[r2SCAN+rVV10] F-covered AlN(0001) (3 F per 4 topmost Al), surface Al atom (bonded to 3 N, and to Cl of the adsorbate; 1.7 Å below the adsorbate-free surface's top heavy atom; one of 3 alike) beside intact adsorbed SiCl4, at a coverage of 1.00/nm² (remark: the slab has an unscreened polarization field; at best metastable, as a reacted form is lower; a bond of the surface opens): length of the shortest aluminum–nitrogen bond = 1.86 Å, longest Al-N bond distance = 1.90 Å, surface–adsorbate Al–Cl bond length = 2.35 Å